Computed values

According to ωB97M-V//ωB97X-D3(BJ), the gas-phase dissociation TiF4(OMe2)⁺ (in loosely held pieces) → TiF3(OMe2) + F⁺ (remark: not checked against measurements) has a dissociation energy at 0 K of 12.57 eV.